crystal & space group & case & method & remark & γ_surf [J/m^2] \\
\hline
Mg5Sn2 & Ibam & (110) surface, 13.1 Å film & BLYP & doubtful: it includes the strain energy of another functional's geometry & 0.18 \\
ZrPd2Au & I4/mmm & (100) surface, 6.0 Å film & PET-MAD-S 1.6 (machine-learned potential) & - & 1.85 \\
SrCaSi4 & I-4m2 & (100) face, 8.6-Å-thick slab & r2SCAN+SOC & doubtful: it includes the strain energy of another functional's geometry & 0.84 \\
Ta5Mo & P-3m1 & (10-10) face, 15.9-Å-thick slab & r²SCAN & - & 3.09 \\
SrLa2P & R3m & (11-20) face, 8.1-Å-thick slab & HSE & doubtful: it includes the strain energy of another functional's geometry & 0.71 \\
Co2Ni3Cu & P-3m1 & (0001) face, 6.1-Å-thick slab & MACE-MPA-0 (machine-learned potential) & - & 1.72 \\
AlB3As4 & R3m & (11-20) face, 8.7-Å-thick slab & PET-MAD-S 1.6 (machine-learned potential) & - & 0.94 \\
NiCuAl2 & Fm-3m & (110) surface, 8.2 Å film & LDA & doubtful: it includes the strain energy of another functional's geometry & 1.57 \\
AuPb3 & I-42m & (110) face, 8.5-Å-thick slab & PET-OMAD-S (machine-learned potential) & - & 0.44 \\
GaAl2N3 & I-4m2 & (100) face, 4.7-Å-thick slab & GGA-PBEsol & - & 2.35 \\
Ga2NP & Cm & (010) face, 7.0-Å-thick slab & PET-MAD-S 1.6 (machine-learned potential) & - & 0.68 \\
LiTlSe2 & I-42d & (110) face, 8.4-Å-thick slab & LDA & doubtful: it includes the strain energy of another functional's geometry & 0.48 \\
Ag2CdGeSe2Te2 & Fmm2 & (110) surface, 15.3 Å film & GGA-PBEsol & - & 0.30 \\
Ir4Rh3 & I4/mmm & (001) face, 13.3-Å-thick slab & MACE-MPA-0 (machine-learned potential) & - & 2.29 \\
IrCu3 & P4/nmm & (100) surface, 6.7 Å film & GGA-PBEsol & - & 2.32 \\
Mg2BN2Br & C2/c & (010) face, 9.9-Å-thick slab & LAK & doubtful: it includes the strain energy of another functional's geometry & 0.87 \\
InMnF3 & Ama2 & (100) face, 4.1-Å-thick slab & r²SCAN & not the ground state & 0.25 \\
CsCNSe & Pnma & (010) surface, 15.9 Å film & HSE12 & doubtful: it includes the strain energy of another functional's geometry & 0.07 \\
Pd4Au3Al & I4/mmm & (100) face, 10.2-Å-thick slab & r2SCAN+D3(BJ) & doubtful: it includes the strain energy of another functional's geometry & 1.81 \\
TiMn2Ga3 & Cmmm & (100) face, 7.6-Å-thick slab & r²SCAN & doubtful & 1.37 \\
Nb3Al8 & C2/m & (100) face, 4.6-Å-thick slab & PET-OMAD-S (machine-learned potential) & - & 1.99 \\
Ba3Sr3Ca & P63/m & (0001) surface, 3.4 Å film & HSE & doubtful: it includes the strain energy of another functional's geometry & 0.35 \\
BaLaSi2 & Cmcm & (100) face, 11.4-Å-thick slab & r²SCAN & - & 0.97 \\
BaAg2SiSe2Te2 & Fmm2 & (110) surface, 10.9 Å film & MACE-MPA-0 (machine-learned potential) & - & 0.19 \\
NbPd & P4/mmm & (110) face, 5.9-Å-thick slab & BLYP & doubtful: it includes the strain energy of another functional's geometry & 1.48 \\
Ta2C & P-31m & (10-10) face, 7.8-Å-thick slab & r2SCAN+SOC & doubtful: it includes the strain energy of another functional's geometry & 3.53 \\
CoAl3 & P42/mnm & (100) surface, 15.5 Å film & LDA & doubtful: it includes the strain energy of another functional's geometry & 2.19 \\
CdHgS2 & Pna21 & (100) face, 7.2-Å-thick slab & GGA-PBEsol & - & 0.28 \\
Zr3RhGa5 & P-62m & (10-10) face, 22.9-Å-thick slab & r²SCAN & - & 1.53 \\
HfZr3S6 & C2/m & (010) face, 21.3-Å-thick slab & SG4 & doubtful: it includes the strain energy of another functional's geometry & 0.69 \\
IrRhPd & P-3m1 & (10-10) face, 9.4-Å-thick slab & r²SCAN & - & 2.40 \\
MoPt2-type WPt2 & - & (010) face, 3.9-Å-thick slab & r2SCAN+SOC & - & 2.78 \\